First-principles data

| crystal | space group | system | functional | result |
|---|---|---|---|---|
| V3S | I-42m | (110) surface, ending in V over 2 V | DFT-r2SCAN | electron work function 3.49 eV |
| beta-gallium sesquioxide | #12 | Hf_Ga-In_Ga pair | PBE0 | association energy for Hf_Ga• + In_Ga× → (Hf_Ga-In_Ga)• (> 0 is attractive) 0.00 eV |